First-principles data

| Crystal | Space group | Method | Lowest zone-center optical phonon frequency (negative if imaginary) [1/cm] |
|---|---|---|---|
| W4N3 | Cmmm, no. 65 | PET-MAD-S 1.6 (machine-learned potential) | 116.1 |
| ZnPtSn | F-43m | DFT-PBEsol | 139.8 |
| Mg4Sn2S3Se3 | Cm, no. 8 | DFT-PBEsol | 68.80 |
| CoIrSi4 | P4/mmm | PET-OMat-S (machine-learned potential) | 132.4 |